At the DFT (PBE) level, Pt2Sm2Sb (space group P4/mbm, tetragonal) shows a mass density of 11.50 g/cm^3, a signed distance to the hull of all other phases (positive above) of 99 meV per atom and an electronic DOS g(EF) of 0.66 per eV per atom.